Computed values

HSE06 predicts that Cd2HgMgS4 (space group I-42m, #121) has a calculated least direct gap of 2.18 eV.
DD-r²SCANH with spin-orbit coupling predicts that wurtzite ZnS (space group P63mc) has a calculated band gap of 4.05 eV. Measurements on ZnS (P63mc) find a band gap of 3.91 eV (2H, 2 K, gap at Gamma).
rev-vdW-DF2 predicts that Bi2C3O9 (space group Cm, #8) has a density of 6.11 g/cm³ and an energy above competing phases of 25 meV/atom.
r2SCAN predicts that Ga2NaAs2 (space group R-3m, #166) has a net magnetic moment of 0.00 μB per atom.